Computed values

Q: What does MS-B86bl give for B2Al3N5 in Imm2?
A: The V/N is 8.6 Å3/atom.

Task: estimate the HSE06 result for an Au2 Ba1 Sb1 Sn1(100) slab in I-4m2, no. 119 (9.4 Å thick film) (remark: doubtful: it includes the strain energy of another functional's geometry).
Answer: surface energy γ 0.59 J/m^2

Q: What does r2SCAN+rVV10 give for As substituting for Se in Cu2InSeS2 in Cc (1 in 6)?
A: The density of states within about 0.4 eV of the Fermi energy is 0.459 states/eV per atom.

Task: estimate the vdW-DF-cx result for a N5 Ti2 V2 Zr1(110) slab in I4/mmm, no. 139 (6.4 Å thick film).
Answer: density of states within about 0.2 eV of the Fermi energy 0.571 states/eV per atom and largest on-site spin moment 0.731 μ_B

Task: estimate the HLE17 result for an ordered Hf0.5Ti0.5N(001) slab in I4_1/amd, no. 141 (8.7 Å thick film) (remark: doubtful: the run may have ended in a false, metastable or unconverged electronic or spin state).
Answer: WF 3.16 eV

Task: estimate the r²SCAN result for a Fe4 Mn1 Ni4 Pt1(110) slab in P4mm, no. 99 (5.4 Å thick film).
Answer: magnetization M 1.99 μB per atom

Q: What does HISS give for a (100)-oriented film of Al1 Mg2 Zn2 (about 13 Å thick, orientation given in the ordered crystal's axes, with indium in place of the outermost magnesium)?
A: The density of states within about 0.2 eV of the Fermi energy is 0.337 states/eV per atom.

Task: estimate the MGGAC result for substitutional Zn on the Pd site (ZnPd) in Cu5 Pd1 in Cmmm, no. 65 (16.7% Zn-doped).
Answer: density of states within about 0.4 eV of the Fermi energy 0.288 states/eV per atom